Simulation summary

## AgCuCdSiTe4 (I-4), Pm on Cd's site
HSE06 hybrid DFT results
remark: 4f levels left out
E(0/+) - E_VBM: 1.15 eV
E_CBM - E(0/+): 0.01 eV

## Ta3Sn (Pm-3n), (100) surface, ending in Ta2Sn over Ta
r2SCAN meta-GGA results
WF: 4.22 eV

## Ga₃Ni₅(221) (Cmmm), NiGa termination above Ni₃Ga
r2SCAN meta-GGA results
Δz of surface Ni (positive away from the slab center): -0.14 Å
Δz of surface Ga (positive away from the slab center): 0.08 Å

## Cd₃MgS₄ (P4̄3m), sulfur-on-cadmium antisite defect (S_Cd)
HSE06 hybrid DFT results
E(2-/-) - E_VBM: 2.28 eV
E_CBM - E(2-/-): 0.42 eV

## Co₂FeGa (Fm3̄m), neutral gallium vacancy (V_Ga), Ga-rich chemical potentials
r2SCAN meta-GGA results
remark: ends as Co on Ga's site beside a vacancy of Co
E_f (unrelaxed): 3.69 eV
Δμ_tot: 3 μ_B

## CO₅Ti₄(100) (C2/m), TiO₂ termination above Ti₂CO
r2SCAN+U results
Δz of surface O (positive away from the slab center): -0.04 Å
Δz of surface Ti (positive away from the slab center): -0.15 Å

## Ga4SiO8 (C2/m), O vacancy, site 4i at 0.35 0 0.54
HSE06 hybrid DFT results
remark: further charges may be stable
E(0/2+) - E_VBM: 2.84 eV
E_CBM - E(0/2+): 1.75 eV

## GeIn₂Te(101) (I4̄2d), a half layer of In termination above Te
r2SCAN+rVV10 results
average surface stress (fxx + fyy)/2 (positive in tension): 0.3 N/m

## CNZr₆(21̄1̄2) (P3̄1c), 2 Zr termination above Zr and, on the other side, C termination above 2 Zr
r2SCAN meta-GGA results
average surface formation energy: 1.89 J m⁻²
average of the principal surface stresses (mean of both faces, tension positive): 1.0 N/m

## CdClS₂Sb (Pnma), antimony-on-cadmium antisite defect (Sb_Cd)
r2SCAN with HSE06 band edges results
remark: further charges may be stable
E(+/3+) - E_VBM: 0.43 eV
E_CBM - E(+/3+): 1.98 eV

## Cu₂S₃SeSnZn (P1), antimony dopant on a tin site (Sb_Sn)
r2SCAN with HSE06 band edges results
photoluminescence linewidth at 300 K for recombination of a valence-band hole with the defect in charge state 0: 0.24 eV

## 2H-tungsten diselenide (P6₃/mmc), thulium dopant on a tungsten site (Tm_W)
r2SCAN+rVV10 with HSE06 band edges results
remark: further charges may be stable
N_unpaired (excluding 4f, q = 0): 1
N_unpaired (excluding 4f, q = -1): 0.00

## CoAs2 (P21/c), P on As's site, site 4e at 0.16 0.13 0.83, in the growth that favours it most
r2SCAN with HSE06 band edges results
defect formation energy at mid-gap: 0.31 eV

## wurtzite aluminum antimonide, neutral antimony vacancy (V_Sb), Sb-rich chemical potentials
r2SCAN+rVV10 results
E_form: 3.95 eV

## yttrium oxyorthogermanate(201̄) (C2/c), O termination above O
r2SCAN meta-GGA results
ESS − EV (filled surface states): 0.25 eV
unoccupied surface-state position below the conduction band edge: 0.19 eV
average surface stress (fxx + fyy)/2 (positive in tension): 1.6 N/m

## Mo2GaC MAX phase (P63/mmc), (0001) surface, ending in Mo over C
r2SCAN meta-GGA results
WF: 4.65 eV

## rhombohedral perovskite cesium germanium bromide(112̄0), Br termination above CsGeBr, from the bulk band edges
r2SCAN+rVV10 results
ionization potential: 4.98 eV

## MgB4 (Pnma), interstitial H, in the growth that favours it most
r2SCAN with HSE06 band edges results
remark: further charges may be stable
formation energy in the +1 charge state with the Fermi level at the valence band maximum: 1.91 eV
formation energy in the -1 charge state with the Fermi level at the valence band maximum: 2.58 eV

## Sc3GaTe6 (Cmc21), Si on Ga's site
HSE06 hybrid DFT results
E(-/+) - E_VBM: 0.88 eV
E_CBM - E(-/+): 0.17 eV

## half-Heusler PtSbSc (F4̄3m), oxygen dopant on an antimony site (O_Sb)
r2SCAN with HSE06 band edges results
E(-/0) - E_VBM: 0.02 eV
E_CBM - E(-/0): 0.92 eV
E(2-/-) - E_VBM: 0.41 eV
E_CBM - E(2-/-): 0.52 eV
E(3-/2-) - E_VBM: 0.64 eV
E_CBM - E(3-/2-): 0.30 eV

## Mn₂Te₄Zn (Fd3̄m)
r2SCAN+rVV10 results
volume per atom: 26.9 Å^3/atom

## kesterite Cu2ZnSnSe4 (I-4), Sn vacancy
HSE06 hybrid DFT results
remark: further charges may be stable
E(+/2+) - E_VBM: 0.18 eV
E_CBM - E(+/2+): 0.81 eV
E(0/+) - E_VBM: 0.58 eV
E_CBM - E(0/+): 0.41 eV
E(2-/0) - E_VBM: 0.67 eV
E_CBM - E(2-/0): 0.32 eV

## La₃NiPd(201̄) (C2/m), La termination above La, La and Ni
r2SCAN meta-GGA results
WF: 2.73 eV

## CaIrZn3 (P4/nmm), (110) surface, ending in CaZn over IrZn2
r2SCAN meta-GGA results
WF: 3.44 eV

## InVTe2O8 (P21/c)
r2SCAN+rVV10 results
theoretical minimum direct band gap with spin-orbit coupling: 3.09 eV

## AsBiIr₂Ti₂ (Pm), carbon dopant on an arsenic site (C_As), at (0.99, 0, 0.51) on Wyckoff site 1a, growth optimized to form this defect
r2SCAN with HSE06 band edges results
remark: further charges may be stable
defect formation energy at mid-gap: 4.98 eV

## ZrₓRu₁₋ₓO₂ (x = 0.875) (P2₁/c), chemically disordered alloy
r2SCAN meta-GGA results
average magnitude of the local Ru spin moment (atomic spheres): 1.09 μ_B

## 2H-molybdenum disulfide (P6₃/mmc), nitrogen-tungsten pair (N_S–W_Mo)
r2SCAN meta-GGA results
lowest energy found relative to the nearest-neighbour configuration for defects 3.98 Å apart in charge state -1: 0.06 eV
lowest energy found relative to the nearest-neighbour configuration for defects 4.61 Å apart in charge state -1: 0.07 eV
lowest energy found relative to the nearest-neighbour configuration for defects 5.08 Å apart in charge state -1: 0.09 eV

## BiSe₃Si (R3̄), hydrogen interstitial defect (Hᵢ), under the most favorable growth conditions for the defect
r2SCAN+rVV10 with HSE06 band edges results
formation energy in the +1 charge state with the Fermi level at the valence band maximum: 1.12 eV
formation energy in the 0 charge state with the Fermi level at the valence band maximum: 2.08 eV
formation energy in the -1 charge state with the Fermi level at the valence band maximum: 2.19 eV

## pyrite cobalt disulfide(210), Co termination above S
r2SCAN meta-GGA results
WF: 5.40 eV

## Al₂CaO₆Si (Cc), lithium dopant on a calcium site (Li_Ca)
r2SCAN with HSE06 band edges results
remark: further charges may be stable
luminescence band width at 300 K for capture of an electron by the defect with charge 0: 0.80 eV

## orthorhombic yttrium tungstate (Pbcn), tungsten-on-yttrium antisite defect (W_Y)
HSE06 hybrid DFT results
E(2+/3+) - E_VBM: 1.71 eV
E_CBM - E(2+/3+): 4.45 eV
E(+/2+) - E_VBM: 2.79 eV
E_CBM - E(+/2+): 3.37 eV
E(0/+) - E_VBM: 3.81 eV
E_CBM - E(0/+): 2.35 eV